formula; symmetry; case; theory; remark; result
the gas-phase reaction Si(NMe2)3(StBu) → Si(NMe2)3(SH) + Me2C=CH2; -; -; PBE0-D3(BJ); not checked against measurements; "activation enthalpy at 298 K (one step) 209.4 kJ/mol; activation entropy at 298 K and 1 bar (one step) 22 J/(mol K)"
an isolated pair of neutral Ca and As atoms; -; lowest electronic state found, head-on collision, by centre-of-mass energy; scalar-relativistic MP2; not checked against measurements; "distance of closest approach (at 1000 eV) 0.531 Å; distance of closest approach (at 3000 eV) 0.3623 Å"
surface-hydroxylated m-HfO2(-111) (2.3 OH_t and 2.3 OH_br per nm²); -; "N atom (in C7H12HfNO; bonded to 2 C and Hf, and to Hf of the surface) of the adsorbed product of the step O-Hf(C5H5)(NMe2)2* + H2O → O-Hf(C5H5)(NMe2)(OH)* + HNMe2 (earlier: HfCp(NMe2)3 binds at O-H and loses NMe2 as HNMe2), adsorbate coverage of 0.76 per nm²"; r²SCAN ΔSCF on r²SCAN+rVV10 geometries; "not checked against measurements; the product may have lower forms"; "core-level N 1s binding-energy shift (relative to N bonded to 2 C and Hf in gaseous HfCp(NMe2)3) 0.14 eV; initial-state part of the N 1s shift (relative to N bonded to 2 C and Hf in gaseous HfCp(NMe2)3) 1.15 eV; final-state (screening) part of the N 1s shift (relative to N bonded to 2 C and Hf in gaseous HfCp(NMe2)3) -1.01 eV"
gaseous CoClBr⁺; -; quintet, cation of: bromochlorocobalt; ωB97X-D3(BJ); -; zero-point energy 0.051 eV
gaseous Pb(OH)4; -; -; PBE0-D3(BJ); -; "dipole moment 0.01 D; HOMO energy -8.97 eV; computed HOMO-LUMO gap 5.71 eV; zero-point energy 135.9 kJ/mol; standard entropy at 298 K 398 J/(mol K); harmonic wavenumber of the strongest infrared band 3863 cm-1"
the gas-phase ligand exchange Pt(MeCp)(CH3)3 + Al(CH3)2Cl → Pt(MeCp)(CH3)2Cl + Al(CH3)3; -; -; transition-state theory with Eckart tunneling on ωB97M-V//ωB97X-D3(BJ); not checked against measurements; "log10 of the rate constant in cm³ molecule⁻¹ s⁻¹ (100 °C, high-pressure limit) -28.4; log10 of the rate constant in cm³ molecule⁻¹ s⁻¹ (200 °C, high-pressure limit) -25.8; log10 of the rate constant in cm³ molecule⁻¹ s⁻¹ (300 °C, high-pressure limit) -24.0; log10 of the rate constant in cm³ molecule⁻¹ s⁻¹ (400 °C, high-pressure limit) -22.8"
molybdenite (MoS2); P63/mmc, no. 194; nearest-neighbor Va_Mo–Va_S pair, 2H polytype, at the measured lattice, charge 0, atom: S with 2 Mo at 2.28 Å, part of the defect; r²SCAN ΔSCF; such values missed their lab check, which had only other elements; initial-state part of the S 2p shift (relative to the perfect crystal) 0.26 eV
amorphous In-Zn mixed oxide with a molar In-to-Zn ratio of 1:1; -; "O atom (bonded to 1 In and 3 Zn; 2.97 Å from the defect) at an O vacancy (charge 0; the missing O was bonded to 4 In; nearest metals In at 1.7 Å, In at 2.2 Å, In at 2.3 Å, In at 2.6 Å and Zn at 3.1 Å)"; r²SCAN; "such values missed their lab check; a learned potential made the glass; includes a lasting rearrangement of the glass"; "quadrupole coupling C_Q of ¹⁷O 3.04 MHz; field-gradient asymmetry η 0.62"
non-polar orthorhombic (Pbcn) HfO2 with La on 12.5% of the cation sites and F on 6.25% of the anion sites; -; stress-free, one quasi-random Hf28La4O60F4 cell; r²SCAN+rVV10; not checked against measurements; "shortest edge of the pseudocubic cell 5.007 Å; middle edge of the pseudocubic cell 5.256 Å; longest edge of the pseudocubic cell 5.699 Å"
subsurface interstitial O under the Ru(0001) surface; -; 1.7 O atoms/nm², most stable site 2.15 to 4.3 Å deep; RPBE on rescaled rev-vdW-DF2 geometries; the same calculation in rev-vdW-DF2 missed its lab check on pure metals; "absorption energy (O taken from gaseous H2O minus H2, negative if exothermic) 4.04 eV; energy relative to O on the surface 4.28 eV"
an isolated pair of neutral F and Ta atoms; -; lowest electronic state found, spin-unrestricted; scalar-relativistic r²SCAN; -; "expectation value of S² (0.2 Å apart) 0.00; expectation value of S² (0.25 Å apart) 0.00; expectation value of S² (0.3 Å apart) 0.00; expectation value of S² (0.35 Å apart) 0.00; expectation value of S² (0.4 Å apart) 0.00; expectation value of S² (0.45 Å apart) 0.00"
gaseous SbH2F; -; name: fluorodihydridoantimony; ωB97X-D3(BJ); -; zero-point energy 0.424 eV
Ta(CH3O)3(NH)(ads) → Ta(CH3O)3(ads) + NH(ads) on ε-TaN(10-11) (N termination); -; -; optB88-vdW//rev-vdW-DF2; this method puts whole depositions too far uphill; reaction energy (each species adsorbed separately) -0.08 eV
Al on Zr's site in a stack of orthorhombic Hf0.5Zr0.5O2 between W(001) electrodes with 6.0 more O per nm²; -; 3.1 Å from the electrode's outer plane at interface 1, in the orthorhombic Hf0.5Zr0.5O2, at a site bonded to 7 O, 7.5×10¹³ per cm²; r²SCAN; "one site in one model; not checked against measurements"; formation energy at the electrode's Fermi level (against fcc Al and hcp Zr) 1.68 eV
wurtzite BeO; P63mc, no. 186; As_O; HSE06; "a further charge may be stable; not checked against measurements"; "highest stable charge 5 e; lowest stable charge -1 e"
amorphous InGaZnO4; -; "O atom (neighbours Ga at 1.92 Å (which has 4 O), Ga at 2.12 Å (5 O), In at 2.16 Å (5 O), In at 2.22 Å (5 O); 3.6 Å from the defect) at interstitial H (charge -1; as H on metal; nearest metals Zn at 1.7 Å, In at 1.9 Å, Zn at 2.6 Å, Zn at 3.4 Å and Ga at 3.4 Å)"; r²SCAN; "such values missed their lab check; a learned potential made the glass; usually not the lowest form at this charge"; "quadrupole coupling C_Q of ¹⁷O 2.98 MHz; field-gradient asymmetry η 0.32"
L10 AgSbTe2; -; r²SCAN geometry; HSE06 + Boltzmann transport with a constant mean free path; "not checked against measurements; without dispersion, so weakly bound layers or chains may lie too far apart; the lattice has imaginary phonons at 295 K in one or more functionals"; "transverse orbital magnetoresistance Δρ/ρ (averaged over three axes, with field times mean free path at 100 T nm) 7.7 %; transverse orbital magnetoresistance Δρ/ρ (averaged over three axes, with field times mean free path at 1000 T nm) 240 %; longitudinal orbital magnetoresistance Δρ/ρ (averaged over three axes, with field times mean free path at 100 T nm) 3.0 %; longitudinal orbital magnetoresistance Δρ/ρ (averaged over three axes, with field times mean free path at 1000 T nm) 52 %"
wurtzite AlN; -; Va_N, net magnetization 1 μB (q = +2), 0 μB (q = +1); DD-r²SCAN + one-dimensional multiphonon theory with HSE06 coupling; such values missed their lab check badly, and real capture can be far faster; direct multiphonon capture cross-section at 300 K (hole capture at charge +1) 1.6e-19 cm²
thermal ALD of PtSi on Si-terminated PtSi(011) (b < a < c setting) using Pt(CH3)2(CO)2 followed by SiH3N(CH3)2; -; doses: 10 Pa for 2 s then 100 Pa for 10 s, with 5 s purges; a mean-field microkinetic model on optB88-vdW//rev-vdW-DF2 (worse than guessing on published processes); "this model missed its lab check; growth from the precursor alone may be false; the model has no sink for the precursor's carbon, so any that stays limits growth; saturation is unsure, as dense layers rebuild the surface; no growth of PtSi, with solid SiC favoured; that may be false, as this functional puts deposition too far uphill"; "net Pt growth per cycle (100 °C) 0.00 atoms/nm²; net Si growth per cycle (100 °C) 0.00 atoms/nm²"
a single Ag adatom on bare Si(100), with buckled dimers (p(2×2)); -; unreacted with the surface; HSE06+D3(BJ)//r²SCAN+rVV10; "the same calculation in r2SCAN+rVV10 missed its lab check; may include a change of the surface itself; the program warned about an electronic state"; binding energy against the free atom (positive if bound) 2.55 eV
NiAl; Pm-3m; Cr on Al's site; PBEsol; -; local magnetic moment of the Cr defect atom along the cell's 2.56 μB
neutral P atom interacting with a neutral Os atom in vacuum; -; lowest-energy spin-unrestricted solution found; scalar-relativistic r²SCAN; -; "net number of unpaired spins (1.2 Å apart) 1; net number of unpaired spins (1.3 Å apart) 1; net number of unpaired spins (1.4 Å apart) 1; net number of unpaired spins (1.5 Å apart) 1; net number of unpaired spins (1.6 Å apart) 1; net number of unpaired spins (1.8 Å apart) 1"
a-SiO2 (4.1 OH/nm²); -; "reaction [C2H3O2]* + Ru(EtCp)(dmpd) → dmpd* + [C2H3O2]Ru(EtCp)* (Ru(EtCp)(dmpd) = (2,4-dimethylpentadienyl)(ethylcyclopentadienyl)ruthenium) at a full inhibitor layer of acetic acid (bound by AcOH + OH* → C2H3O2* + H2O; 3.4 per nm²), A = 1.45 nm², P = 10 Pa"; transition-state theory on ωB97M-V//r²SCAN+rVV10; "not checked against measurements; a higher saddle may lie on the way; crowded by its periodic images; from a constrained structure, not a true saddle; one patch of a glass that a learned potential made; the slab has a lower form; with estimated vibrations"; "log10 of the net rate per site in s⁻¹, ignoring competing reactions (150 °C) -27.7; log10 of the net rate per site in s⁻¹, ignoring competing reactions (250 °C) -22.7; log10 of the net rate per site in s⁻¹, ignoring competing reactions (350 °C) -19.3"
gaseous InMe2Ph⁻; -; doublet, anion of: dimethyl(phenyl)indium; ωB97X-D3(BJ); -; zero-point energy 4.326 eV
an extra Mg atom in organosilicate glass (SiCOH) with one methyl group to three Si; -; charge +2, mean over cells; r²SCAN; the glass is a bond-switching model; "Bader charge of Mg (at the transition state of migration) 1.78 e; net spin moment (at the transition state of migration) 0 μB; distance from Mg to its nearest atom (at the transition state of migration) 2.02 Å; strain energy of the glass (at the transition state of migration) 2.42 eV"
reaction of the F⁻ anion with the silicon nitride model compound Si(NH2)2(OH)-N(SiH3)2 to break the Si–N bond under aqueous conditions; -; associative pathway, 3 additional explicit waters, etchant concentration 1 mol/L; PBE0-D3(BJ)/SMD//B3LYP-D4; "this method missed its lab check; the change with temperature is unreliable; ωB97M-V's Si-N barriers are far below those from measured etch rates"; log10 of the Eyring rate per bond in s⁻¹ (80 °C, 1 mol/L of etchant) -1.5
bixbyite In2O3; Ia-3, no. 206; Be_In, most stable configuration of each charge state; HSE06; not checked against measurements; "lowest principal value of the elastic dipole (positive if it expands the crystal) (charge -1, Fermi level at the valence band top) -11.4 eV; middle principal value of the elastic dipole (positive if it expands the crystal) (charge -1, Fermi level at the valence band top) -5.7 eV; highest principal value of the elastic dipole (positive if it expands the crystal) (charge -1, Fermi level at the valence band top) -1.1 eV"
anatase TiO2; I41/amd, no. 141; Mn_Ti; HSE06; this method missed its lab check on levels; emission width at 300 K (hole capture at charge -1) 0.74 eV
clean α-Al2O3(0001) surface; -; "Si atom (in C2H6FSi; bonded to F and 2 C, and to O of the surface) of reacted SiMe3F (split into C2H6FSi (on Al and O) and CH3 (on Al)), adsorbate coverage of 0.73 per nm²"; r²SCAN ΔSCF on r²SCAN+rVV10 geometries; "its lab check passed, but had no case like this; other products may be lower"; core-level Si 2p3/2 binding energy (from the vacuum level of the adsorbate-free surface, calibrated to one measured line) 107.67 eV
adsorbate-free Ir (111) facet; -; C atom (bonded to 2 O and C) of intact adsorbed acetic acid, adsorbate coverage of 0.98 per nm²; r²SCAN ΔSCF on r²SCAN+rVV10 geometries; not checked against measurements; "core-level C 1s binding-energy shift (relative to C bonded to 2 O and C in gaseous AcOH, after adding the adsorbate-free surface's work function) -1.98 eV; initial-state part of the C 1s shift (relative to C bonded to 2 O and C in gaseous AcOH, after adding the adsorbate-free surface's work function) 1.91 eV; final-state (screening) part of the C 1s shift (relative to C bonded to 2 O and C in gaseous AcOH, after adding the adsorbate-free surface's work function) -3.89 eV"
2H-WSe2; P63/mmc, no. 194; Sn_Se; DD-RSH-CAM; -; "distance from the Sn atom to its nearest neighbour, W (charge +1) 2.97 Å; displacement of the Sn atom from the lattice site (charge +1) 0.65 Å; distance from the Sn atom to its nearest neighbour, W (charge 0) 2.91 Å; displacement of the Sn atom from the lattice site (charge 0) 0.52 Å; distance from the Sn atom to its nearest neighbour, W (charge -1) 2.84 Å; displacement of the Sn atom from the lattice site (charge -1) 0.44 Å"
clean Si0.75Ge0.25(001)-2×1, strained to the lattice of Si (−1.0%); -; "reaction AsH3(g) → AsH2* + H* (dissociative adsorption; AsH2 goes to the Si atom and H to the Ge atom) at the two atoms of one dimer (bare Si and bare Ge), 2.36 nm² cell"; HSE06-D3(BJ)//r²SCAN+rVV10; "not checked against measurements; one random arrangement of the alloy"; "adsorption energy before reaction (negative if bound) -1.19 eV; reaction energy (from the separated reactants to the product) -2.12 eV"